According to RPBE on r2SCAN geometries, a cobalt dopant on a titanium site in titanium carbide (No. 225) (rich limits set by the pure elements or spontaneous vacancies, ignoring other compounds) (remark: not checked against measurements) has a solution energy (Ti-rich, Co from bulk Co) of 2.82 eV and a solution energy (C-rich, Co from bulk Co) of 2.32 eV. At the DD-PBE0 on r2SCAN+rVV10 geometries level, RP-structured Ca$_3$Ti$_2$O$_7$ ((001) film at +2% biaxial strain, space group Cmc21) (remark: not checked against measurements) shows a computed band gap of 4.34 eV. At the r²SCAN level, the complex formed by hydrogen at an interstitial site and a phosphorus dopant on a silicon site in beta-silicon nitride (No. 176) (net spin 0 μB at charge +2 and 1 μB at charge +1, in a metastable form at charge +1) (remark: one charge is never the lowest (negative U); the pair isn't bound at some charges; such barriers missed their lab check, and real ones can be far lower) shows a classical capture barrier from the configuration-coordinate curves (hole capture at charge +1) of 0.37 eV. According to optB88-vdW//rev-vdW-DF2, splitting of chemisorbed CH$_3$NH$_2$ into adsorbed CH$_2$NH$_2$ and a hydrogen adatom on Al-terminated Al$_3$Ti(110) (remark: the same calculation in rev-vdW-DF2 missed its lab check) has an activation barrier from the adsorbed reactant of 1.73 eV and an energy of the transition state relative to the gas-phase reactant of 0.66 eV.